First-principles data

Task: estimate the DFT (PBEsol) result for CaGa2Ni (Cmcm).
Answer: density of states within about 0.2 eV of the Fermi energy 0.455 states/eV per atom

Task: estimate the SOGGA result for RuTa3W2 (P4/mmm).
Answer: ΔHf -0.2 eV atom⁻¹

Task: estimate the DFT (r2SCAN) result for Cd4Se7Zn3 (R3m) (remark: without LO-TO splitting).
Answer: ω_max(Γ) 235 1/cm

Q: What does hybrid DFT (HSE06) give for SSiZr3 (Cmcm) (remark: without LO-TO splitting)?
A: The ω_max(Γ) is 481 1/cm.